- Ce-Au-Al compound CeAuAl in Pnma: r2SCAN meta-GGA shear modulus 30.6 GPa, Young's modulus 81.0 GPa, Poisson ratio 0.32, density 8.98 g/cm³, hydrostatic bulk modulus 76.0 GPa, universal anisotropy index 0.62
- Mn-Rh-Ga compound MnRh$_4$Ga$_3$ in R$\bar{3}$m: r2SCAN meta-GGA net moment 0.58 μB per atom
- C$_{16}$H$_{20}$O in P2$_1$: r²SCAN+rVV10 field gradient Vzz (O) -15.4 ×10²¹ V/m², field gradient's asymmetry (O) 0.97, quadrupole coupling size (O) 9.55 MHz, highest NQR line (O) 2.54 MHz
- Zr6AuBi in I4/mmm: r2SCAN meta-GGA plasma frequency 2.23 eV, rms Fermi velocity 1.95 ×10⁵ m/s, resistivity times mean free path 21.9 ×10⁻¹⁶ Ω m², lowest plasma frequency 2.17 eV, highest plasma frequency 2.34 eV, resistivity times mean free path along best axis 21.2 ×10⁻¹⁶ Ω m²
- Sc$_6$Sb$_5$Se in C2/m: r2SCAN meta-GGA reflectance (450 nm) 43 %, reflectance (550 nm) 42 %, reflectance (633 nm) 43 %, reflectance (650 nm) 42 %
- mercury palladium sulfide HgPdS$_2$ in C2/c: r²SCAN+rVV10 electron mass (at 2° from [101]) 0.24 m_e, electron mass (along b) 0.38 m_e, electron mass (at 2° from [10−1]) 0.75 m_e
- aluminum ruthenium fluoride AlRuF$_6$ in R$\bar{3}$: HSE06 hybrid DFT sizes of the largest moments within atomic spheres (Ru) 0.67 μB
- Pr$_2$Zr$_2$O$_5$Se$_2$ in I4/mmm: r2SCAN meta-GGA electron density of states mass 1.5 m_e, effective density of conduction states at 300 K 4.6e+19 per cm³, distance to the next conduction band 0.02 eV, hole mass 0.63 m_e, hole density of states mass 2.1 m_e, effective density of valence states at 300 K 7.6e+19 per cm³